Simulation summary

We ran r²SCAN on tetragonal Ti₃Pd₅ (P4/mmm) and found that its share of sunlight that a flat surface absorbs is 48 %, its plasmonic quality −ε1/ε2 at 633 nm is 0.00, its reflectance at 633 nm is 47 %, its transmittance of daylight through a film 10 nm thick is 20 %, its contrast of the reflectance between polarisations at 633 nm is 11 points and its ratio of the second-greatest to the greatest of the three principal plasma energies is 1.
We ran r2SCAN+rVV10 on rhombohedral YOCl and found that its density is 4.05 g/cm³, its energy above competing phases is -107 meV/atom and its cohesive energy is 6.34 eV/atom.
We ran r²SCAN on orthorhombic TiVH₃ (Cmmm) (ISPIN = 1) and found that its density is 4.48 g/cm³, its cohesive energy is 3.60 eV/atom and its states at Fermi level is 0.318 per eV per atom.
We ran r2SCAN, of the electrons alone, at long wavelengths on monoclinic Cs₄W₃Mo₃O₂₀ (C2) and found that its refractive index is 1.710 and its birefringence is 0.076.